- low quartz SiO2(10-10) with 7.6 vicinal silanols per square nanometre, etch step (*O)SiF3 + HF(g) → *OH + SiF4(g) (HF breaking the last Si-O back bond, with a neighbouring group of the surface as the proton's relay; once the site has reacted with 2 HF), simulation box with 1.31 nm² in-plane area: RPBE//r2SCAN+rVV10 (remark: r2SCAN+rVV10 missed its lab check on barriers; a higher saddle may lie on the way; other bonds change too; the saddle covers only a later part of the step; the saddle covers only part of the step) reverse barrier (from the adsorbed products) 1.04 eV
- bare hexagonal La2O3(0001), reaction MoO2Cl2 → MoO2Cl* + Cl* (dissociative adsorption), 1.20 nm² cell: HSE06-D3(BJ)//r2SCAN+rVV10 (remark: r2SCAN+rVV10 missed its lab check on barriers; a higher saddle may lie on the way; a lower path may exist; the saddle covers only a later part of the step; the saddle covers only part of the step) reverse barrier (largest rise from a minimum to a saddle) 1.03 eV